| formula | case | method | remark | result |
|---|---|---|---|---|
| clean Ru(0001) | C atom (in CH3Ga; bonded to 3 H and Ga) of reacted GaMe3 (split into CH3Ga (on Ru) and 2 × CH3 (on Ru)), adsorbed at an areal density of 0.99/nm² | r2SCAN ΔSCF on r2SCAN+rVV10 geometries | not checked against measurements; other products may be lower | ΔBE(C 1s) vs. C bonded to 3 H and Ga in GaMe3(g) (adsorbate-free surface work function added) -0.84 eV; initial-state part of the C 1s shift (relative to C bonded to 3 H and Ga in gaseous GaMe3, after adding the adsorbate-free surface's work function) 1.30 eV; final-state (screening) part of the C 1s shift (relative to C bonded to 3 H and Ga in gaseous GaMe3, after adding the adsorbate-free surface's work function) -2.14 eV |
| α-cristobalite SiO₂(101) surface with 4.9 single silanol groups per nm² | C atom (in a molecule with no bond to the surface; bonded to 3 H and C; one of 4 alike) of intact adsorbed SiH3(NiPr2), adsorbed at an areal density of 0.61/nm² | r2SCAN ΔSCF on r2SCAN+rVV10 geometries | not checked against measurements | ΔEB(C 1s) relative to C coordinated by 3 H and one C in SiH₃(NiPr₂) gas 0.07 eV; initial-state C 1s binding energy shift with respect to C bound to 3 H and another C in gaseous SiH₃(NiPr₂) 0.72 eV; final-state contribution to the C 1s core-level shift relative to C bonded to 3 H and C in gas-phase SiH₃(NiPr₂) -0.65 eV |
| bare amorphous InGaZnO4 | C atom (bonded to H, C and 2 Co) of intact adsorbed dicobalt hexacarbonyl tert-butylacetylene, coverage 0.86 per nm² | PBEsol ΔSCF on r2SCAN+rVV10 geometries | not checked against measurements; one small patch, and a learned potential made the glass | core-level C 1s binding-energy shift (relative to C bonded to H, C and 2 Co in gaseous CCTBA) -0.30 eV |
| amorphous Al₂O₃ bearing 7.2 fluorine atoms per square nanometer | C atom (bonded to 3 H and Al; one of 2 alike) of intact adsorbed AlMe3, adsorbed at an areal density of 0.90/nm² | HSE06 ΔSCF on r2SCAN+rVV10 geometries | not checked against measurements; one small patch, and a learned potential made the glass; the surface is metastable, as it has a lower form; partly dissociated, with a bond stretched by over 18%; at best metastable, as a reacted form is lower; a bond of the surface opens | ΔBE(C 1s) vs. C bonded to 3 H and Al in AlMe3(g) 0.35 eV |
| bare Mo(110) | C atom (bonded to 3 C and Ru; C-C 1.41 to 1.50 Å, C-Ru 2.20 Å; one of 2 alike) of intact adsorbed (2,4-dimethylpentadienyl)(ethylcyclopentadienyl)ruthenium, coverage 0.89 per nm² | RPBE ΔSCF on r2SCAN+rVV10 geometries | not checked against measurements; partly dissociated, with a bond stretched by over 18% | core-level C 1s binding-energy shift (relative to C bonded to 3 C and Ru in gaseous Ru(EtCp)(dmpd), 1.43, 1.43, 1.51 and 2.15 Å from its heavy neighbours, after adding the adsorbate-free surface's work function) -0.84 eV |
| Si(110):H with a single H on every topmost Si atom | C atom (in C5H9O2; bonded to 2 C and O) of reacted acetylacetone (enol) (turned into C5H9O2 (with H from the slab, on Si)), adsorbed at an areal density of 0.80/nm² | HSE06 ΔSCF on r2SCAN+rVV10 geometries | not checked against measurements; other products may be lower | ΔBE(C 1s) vs. C bound to O and 2 C in Hacac(g), with bonds of 1.31, 1.38 and 1.49 Å to heavy atoms -1.95 eV |
| clean RuAl(110) | C atom (in C14H17Ru; bonded to H and 2 C, and to 2 Ru of the surface) of reacted Ru(EtCp)2 (split into C14H17Ru (on Al and Ru) and H (on Ru)), adsorbed at an areal density of 1.00/nm² | r2SCAN ΔSCF on r2SCAN+rVV10 geometries | not checked against measurements; other products may be lower | ΔEB(C 1s) after adding the work function Φ of the adsorbate-free surface, relative to C bound to H, 2 C and Ru in gaseous (EtCp)2Ru (1.43, 1.43 and 2.18 Å from its non-H neighbors) -0.50 eV; initial-state part of the C 1s shift (relative to C bonded to H, 2 C and Ru in gaseous Ru(EtCp)2, 1.43, 1.43 and 2.18 Å from its heavy neighbours, after adding the adsorbate-free surface's work function) 2.17 eV; final-state (screening) part of the C 1s shift (relative to C bonded to H, 2 C and Ru in gaseous Ru(EtCp)2, 1.43, 1.43 and 2.18 Å from its heavy neighbours, after adding the adsorbate-free surface's work function) -2.67 eV |
| bare, unpassivated (001) surface of the monoclinic polymorph of HfO₂ | C atom (bonded to H and 2 C) of intact adsorbed acetylacetone (enol), adsorbed at an areal density of 0.95/nm² | PBEsol ΔSCF on r2SCAN+rVV10 geometries | not checked against measurements; the surface is metastable, as it has a lower form; at best metastable, as a reacted form is lower; a bond of the surface opens | C 1s core-level shift (CLS) referenced to the C with H and 2 C as bonded neighbors in an isolated Hacac molecule -0.71 eV |
| β-Si₃N₄(0001) termination carrying 6.0 NH₂ + 6.0 NH per nm² | C atom (in C5H7O2, which has no bond to the surface; bonded to O and 2 C; one of 2 alike) of reacted acetylacetone (enol) (split into C5H7O2 (with no bond to the surface) and H (on N)), adsorbed at an areal density of 0.67/nm² | HSE06 ΔSCF on r2SCAN+rVV10 geometries | not checked against measurements; other products may be lower | ΔBE(C 1s) vs. C bound to O and 2 C in Hacac(g), with bonds of 1.31, 1.38 and 1.49 Å to heavy atoms -2.39 eV |
| polar-face SiO₂/4H-SiC interface model 4 | C atom (bonded to 2 H at 1.08 to 1.09 Å and 2 C at 1.60 Å; bonded to the added H; 0.6 Å into the 4H-SiC from the interface at the Si face (0001) of 4H-SiC) at a regular C-C bond with added H (charge -1; 0.5 Å into the 4H-SiC from the interface at the Si face (0001) of 4H-SiC) in a stack | PBEsol ΔSCF on HSE06 geometries | atoms' shifts narrowly missed their lab check; one small model of the interface; the named bond stays whole, and another breaks | change in the same atom's C 1s binding energy on introducing the defect -1.74 eV; initial-state C 1s binding energy shift relative to the same atom in the defect-free structure -1.97 eV; C 1s ΔBE, final-state part (with defect minus without, same atom) 0.23 eV |
| clean TiN(100) | C atom (bonded to H and 2 C, and to Ti of the surface; C-C 1.36 to 1.48 Å, C-surface Ti 2.74 Å; one of 2 alike) of intact adsorbed pyridine, adsorbed at an areal density of 0.86/nm² | r2SCAN ΔSCF on r2SCAN+rVV10 geometries | not checked against measurements | core-level C 1s binding-energy shift (relative to C bonded to H and 2 C in gaseous pyridine, 1.39 and 1.39 Å from its heavy neighbours, after adding the adsorbate-free surface's work function) -3.53 eV; initial-state part of the C 1s shift (relative to C bonded to H and 2 C in gaseous pyridine, 1.39 and 1.39 Å from its heavy neighbours, after adding the adsorbate-free surface's work function) -0.79 eV; final-state (screening) part of the C 1s shift (relative to C bonded to H and 2 C in gaseous pyridine, 1.39 and 1.39 Å from its heavy neighbours, after adding the adsorbate-free surface's work function) -2.74 eV |